Calculated properties

Within PBEsol, polar o-ZrO<sub>2</sub> co-doped on the cation sublattice with La (6.25%) and Ta (6.25%) (stress-free, one Zr<sub>28</sub>La<sub>2</sub>Ta<sub>2</sub>O<sub>64</sub> SQS, homogeneous ferroelectric reversal along the tetragonal-mediated path) (remark: not checked against measurements) is found to have an energy of the reversed state relative to the start, with the dopants left in place of -6.0 meV per formula unit and a spontaneous polarization (half the charge switched along c) of 51.9 μC/cm².
Within r²SCAN, wurtzite GaN with 8.33% Ca and 8.33% Sn on the cation sublattice (cell and ions relaxed to zero stress, single Ga<sub>40</sub>Ca<sub>4</sub>Sn<sub>4</sub>N<sub>48</sub> SQS cell) (remark: the same calculation in r2SCAN+rVV10 missed its lab check) is found to have an optical permittivity perpendicular to c of 5.70 and an optical permittivity along c of 5.86.
the isolated neutral Cl–Cs diatomic system (collision treated classically, repulsive wall only, lowest state found, as a function of relative translational energy) was studied in scalar-relativistic MP2 (remark: not checked against measurements), where its momentum-transfer cross section (at 100 eV) equals 4.99 Å², its momentum-transfer cross section (at 300 eV) equals 2.93 Å², its momentum-transfer cross section (at 1000 eV) equals 1.42 Å² and its momentum-transfer cross section (at 3000 eV) equals 0.682 Å².
A surface Hf atom (bonded to 7 O; 1.5 Å below the adsorbate-free surface's top heavy atom) beside intact adsorbed O3 on OH-terminated m-HfO<sub>2</sub>(-111) (terminal OH: 2.3 nm⁻², bridging OH: 2.3 nm⁻²) (coverage 0.76 × 10¹⁴ cm⁻²) was studied in r²SCAN on r²SCAN+rVV10 geometries, where its Bader charge of Hf (ground state) equals 2.69 e and its Bader charge of Hf (with the core hole, counting its charge) equals 2.82 e.
Within B2GP-PLYP-D3(BJ)//ωB97X-D3(BJ), gaseous PS2 (name: phosphorus disulfide) (remark: not checked against measurements) is found to have a vertical ionization energy of 9.44 eV, an adiabatic ionization energy (the cation is rearranged) of 8.54 eV, a vertical electron affinity of 2.49 eV, an adiabatic electron affinity of 3.00 eV and an anion vertical detachment energy of 3.24 eV.
Within RPBE//rev-vdW-DF2, the bond scission of adsorbed SiH(CH<sub>3</sub>)<sub>2</sub> that gives Si(CH<sub>3</sub>)<sub>2</sub>* and H* on nickel (111) (remark: not checked against measurements) is found to have a reaction energy (each species adsorbed separately) of -0.20 eV.
Within r²SCAN-D4//ωB97X-D3(BJ), the gas-phase EI fragmentation GaCl<sub>2</sub>(NC<sub>4</sub>H<sub>8</sub>) + e⁻ → [NC<sub>4</sub>H<sub>8</sub>]⁺ (rearrangement ion) + GaCl<sub>2</sub> + 2e⁻ (ligand: pyrrolidino) (remark: not checked against measurements) is found to have a thermochemical threshold energy at 0 K of 8.22 eV.
Within LDA on r²SCAN+rVV10 geometries, a free-standing (-111) film of 6 cation layers cut from monoclinic (P21/c) HfO2 (bare, doped with 2 Lu for Hf and 1 O vacancy per 44 Å² cell, dopants in the second cation layer) (remark: not checked against measurements) is found to have a solution energy (taking up bixbyite Lu2O3 and giving off monoclinic HfO2) of 0.483 eV per Lu and a change on doping in the vacuum-level step (face near the dopants minus far face) of -0.16 eV.
Within r²SCAN+rVV10, the reaction NH2* + BuSH → SBu* + NH3 (BuSH = butanethiol) on amorphous Si<sub>3</sub>N<sub>4</sub> with surface densities of 4.3 NH<sub>2</sub> and 4.3 NH per nm² (in-plane cell area 1.16 nm²) (remark: this method missed its lab check on barriers; its edge-sharing tetrahedra may be unusually reactive; one patch of a glass that a learned potential made; the slab has a lower form) is found to have an activation barrier (from the adsorbed state) of 1.05 eV and a transition-state energy (relative to the separated reactants) of 0.28 eV.
w-ZnO:Mg with Mg at 50% of cation sites ((0001) film, equibiaxial strain +3%, one SQS realization, cell contents Zn<sub>24</sub>Mg<sub>24</sub>O<sub>48</sub>) was studied in r²SCAN (remark: not checked against measurements), where its longitudinal sound speed along c at open circuit equals 6.20 km/s.
A Ga atom (bonded to 4 O; to 5 O without the defect; 2.61 Å from the defect) at interstitial H (charge -1; as a hydroxyl; nearest metals Ga at 2.5 Å, Ga at 2.6 Å, Ga at 2.6 Å, In at 2.7 Å and Ga at 3.4 Å) in amorphous In-Ga-Zn oxide (In:Ga:Zn = 1:2:1) was studied in HSE06 on r²SCAN geometries (remark: such values missed their lab check; a learned potential made the glass; metals trap two of the electrons, and in HSE06 such forms are almost never as stable as charge +1; includes a lasting rearrangement of the glass), where its quadrupole coupling C_Q of ⁷¹Ga equals 11.5 MHz.
Within ωB97X-D3(BJ), gaseous CuCp(thf)⁻ (doublet, in loosely held pieces, anion of: (cyclopentadienyl)(tetrahydrofuran)copper) (remark: the ion is at best metastable) is found to have a zero-point energy of 5.446 eV.
Within r²SCAN, a V<sub>Co</sub> center in B20 cobalt monosilicide (P2<sub>1</sub>3, #198) (remark: not checked against measurements) is found to have a lowest principal value of the elastic dipole (positive if it expands the crystal) of -4.3 eV, a middle principal value of the elastic dipole (positive if it expands the crystal) of -4.3 eV and a highest principal value of the elastic dipole (positive if it expands the crystal) of -3.4 eV.
Within harmonic transition-state theory on rev-vdW-DF2, the NH<sub>3</sub>* + I* -> NH<sub>2</sub>* + HI* step on the Si-terminated TaSi<sub>2</sub>(10-12) slab (remark: this method missed its lab check on barriers) is found to have a log10 of the backward rate constant in s⁻¹ (300 °C, per site at unit coverages) of 7.5.
CH<sub>3</sub>C(CH<sub>2</sub>)N* → CH<sub>2</sub>C(CH<sub>2</sub>)N* + H* on Ni/Si-terminated NiSi(111) was studied in harmonic transition-state theory on RPBE//rev-vdW-DF2, where its log10 of the forward rate constant in s⁻¹ (200 °C) equals 1.8, its log10 of the forward rate constant in s⁻¹ (300 °C) equals 3.6 and its log10 of the forward rate constant in s⁻¹ (400 °C) equals 5.0.
The reaction O-H* + NbF5 → O-NbF4* + HF (first ligand exchange) on SiO<sub>2</sub>(101) (α-cristobalite, 4.9 single silanols/nm²) (A<sub>cell</sub> = 1.63 nm²) was studied in r²SCAN+rVV10 (remark: so low a frequency is only rough), where its lower bound on the transition state's imaginary frequency equals 132 cm-1.
Within scalar-relativistic r²SCAN, the isolated neutral Ar–Cd diatomic system (lowest electronic state found, head-on collision, vs. center-of-mass energy) (remark: not checked against measurements) is found to have a distance of closest approach (at 1000 eV) of 0.583 Å and a distance of closest approach (at 3000 eV) of 0.3948 Å.
Within r²SCAN-D4//ωB97X-D3(BJ), electron-impact ion-pair formation from gas-phase NiPr<sub>2</sub> yielding CH<sub>3</sub>CHNCH(CH<sub>3</sub>)<sub>2</sub>⁺ and CH<sub>3</sub>⁻ (parent molecule: diisopropylaminyl radical) (remark: not checked against measurements) is found to have a thermochemical threshold energy at 0 K of 9.08 eV.
the reaction of adsorbed Si<sub>3</sub>H<sub>8</sub> with adsorbed Cl to form adsorbed SiH<sub>3</sub>SiH<sub>2</sub>SiH<sub>2</sub> and HCl on silicon-terminated RhSi(011) (MnP-type structure with b < a < c) was studied in harmonic transition-state theory on r²SCAN+rVV10//rev-vdW-DF2 (remark: the same calculation in rev-vdW-DF2 missed its lab check on barriers; only an estimate, as no saddle converged), where its log10 of the forward rate constant in s⁻¹ (200 °C, per site at unit coverages) equals 0.1, its log10 of the forward rate constant in s⁻¹ (300 °C, per site at unit coverages) equals 2.6, its log10 of the forward rate constant in s⁻¹ (400 °C, per site at unit coverages) equals 4.4 and its log10 of the backward rate constant in s⁻¹ (300 °C, per site at unit coverages) equals 3.7.
Within DD-r²SCAN, interstitial N in wurtzite ZnO (P63mc) (net spin 2 μB at charge +1 and 1 μB at charge 0) (remark: from an extrapolated curve; such values missed their lab check) is found to have a relaxation energy (charge 0, from the geometry of charge +1) of 1.30 eV and a Huang Rhys factor (charge 0, from the geometry of charge +1) of 32.
Within LAK on r²SCAN geometries, an O atom (bonded to 1 In, 1 Ga and 1 Zn at 1.84 to 2.08 Å) in non-crystalline InGaZnO<sub>4</sub> (quenched structure 8, no defects) (remark: such values missed their lab check; a learned potential made the glass) is found to have a quadrupole coupling C_Q of ¹⁷O of 5.03 MHz.
Gd,Si-codoped m-HfO<sub>2</sub> (P21/c), 12.5% Gd and 6.25% Si per cation site, compensating V_O on 3.12% of O sites (cell and ions relaxed to zero stress, single Hf<sub>26</sub>Gd<sub>4</sub>Si<sub>2</sub>O<sub>62</sub> SQS cell) was studied in LDA, where its mean static permittivity (at fixed strain) equals 16.7, its lowest principal static permittivity (at fixed strain) equals 14.4, its middle principal static permittivity (at fixed strain) equals 17.4 and its highest principal static permittivity (at fixed strain) equals 18.4.
an O vacancy with added SH near the a-HfO<sub>2</sub>/a-In<sub>2</sub>O<sub>3</sub> interface (0.6 angstroms inside the In<sub>2</sub>O<sub>3</sub> (amorphous) from interface 1) was studied in r²SCAN (remark: one site in one model; one charge is only metastable; the glass itself may hold the carrier; the passivant doesn't stay bonded at the defect; includes a wider rearrangement of the stack; the same calculation in HSE06 missed its lab check), where its transition level above valence band of amorphous In2O3 (+3/+2) equals 2.00 eV.
A Ga atom (bonded to 4 O; 3.72 Å from the defect) at an O vacancy holding one H (charge +1; as H on metal; the missing O was bonded to 2 Ga and 1 Zn; nearest metals Zn at 1.9 Å, Ga at 2.1 Å, Ga at 2.2 Å, Ga at 3.2 Å and Zn at 3.2 Å) in a-GaZnO (Ga:Zn = 1:1) was studied in r²SCAN (remark: not checked against measurements; a learned potential made the glass; without the cell's charged background, about 0.2 eV higher per unit of positive charge; with the core hole its sign may differ), where its initial-state Ga 1s binding-energy shift (relative to its element's mean in the defect-free film) equals 0.07 eV and its initial-state Ga 1s binding-energy shift (relative to the same atom without the defect) equals -0.03 eV.
gaseous SiMe(NH2)2⁻ (singlet, anion of: diamido(methyl)silicon) was studied in ωB97X-D3(BJ), where its Hirshfeld charge on the Si atom equals -0.14 e, its Hirshfeld charge on the methyl ligand equals -0.28 e and its Hirshfeld charge on each amido ligand equals -0.29 e.
H_O (one H on an O site) in amorphous In-Sn-Zn oxide with In:Sn:Zn = 3:1:2 (charge: -1, H–In bond: 1.80 Å, H–Zn bond: 2.11 Å, nearest O to H: 2.60 Å) was studied in r²SCAN (remark: a learned potential made the glass; this method's wavenumbers just missed their lab check), where its highest harmonic wavenumber of H equals 1501 cm-1 and its Bader charge of H equals -0.46 e.
Within ωB97M-V//ωB97X-D3(BJ), the gas-phase dissociative electron attachment e⁻ + GaF3(OMe2) → GaF2(OMe2)⁻ (as loosely held pieces) + F (remark: not checked against measurements) is found to have a thermochemical threshold energy at 0 K of 3.10 eV.
Within harmonic transition-state theory on optB88-vdW//rev-vdW-DF2, the bond scission of adsorbed CH<sub>3</sub>NH<sub>2</sub> that gives CH<sub>2</sub>NH<sub>2</sub>* and H* on rhodium (111) (remark: the same calculation in rev-vdW-DF2 missed its lab check on barriers) is found to have a log10 of the forward rate constant in s⁻¹ (200 °C) of 4.6, a log10 of the forward rate constant in s⁻¹ (300 °C) of 5.9, a log10 of the forward rate constant in s⁻¹ (400 °C) of 6.9, a log10 of the backward rate constant in s⁻¹ (300 °C, per site at unit coverages) of 5.5 and a log10 of the reaction probability per collision from the gas (300 °C) of -0.1.
Within RPBE on rescaled rev-vdW-DF2 geometries, W in place of one Nb atom 1.2 Å below the Si-terminated NbSi2(10-12) surface (remark: the same calculation in rev-vdW-DF2 missed its lab check on pure metals) is found to have a substitution energy (W taken from solid W, Nb returned to solid Nb) of 0.73 eV and a segregation energy (from the like site 4.1 Å deep, negative if this site is favored) of 0.00 eV.
the reaction Ti(C6H6)2(g) + 1/2 [Al(N(CH3)2)3]2(g) + 33/2 H2(g) → TiAl(s) + 3 CH3NCH2(g) + 12 CH4(g) was studied in optB88-vdW//rev-vdW-DF2 (remark: this method missed its lab check, putting depositions too far uphill), where its electronic reaction energy equals -7.82 eV, its reaction free energy with each gas at 1 bar (200 °C) equals -5.32 eV, its reaction free energy with each gas at 1 bar (300 °C) equals -5.25 eV and its reaction free energy with each gas at 1 bar (400 °C) equals -5.13 eV.
A Cl atom (in ClSi; bonded to Si) of reacted SiH3Cl (split into ClSi (on Ru) and 3 × H (on Ru)) on bare Ru(0001) surface (coverage 0.99 × 10¹⁴ cm⁻²) was studied in RPBE ΔSCF on r²SCAN+rVV10 geometries (remark: its lab check passed, but had no case like this; other products may be lower), where its core-level Cl 2p3/2 binding energy (from the Fermi level, calibrated to one measured line) equals 199.16 eV.
Within r²SCAN, a free-standing 1.86 nm thick (111) film of NiSi2 (Fm-3m) (18 atomic layers, both faces Si-terminated and cut 0.78 Å above the next Ni layer) (remark: this method missed its lab check on elements' work functions) is found to have a work function of 4.67 eV.